DFT results

HISS predicts that interstitial molecular H2 in amorphous InGaZnO4 (remark: a learned potential made the glass; not checked against measurements) has a site-to-site standard deviation of the lowest barrier for splitting H2 into one metal-bonded hydrogen and a hydroxyl group in a single hop (sites beside voids, charge 0) of 0.18 eV and a spread (1σ) over sites adjacent to voids in the lowest barrier for an elementary H2 diffusion step at charge 0 of 0.58 eV.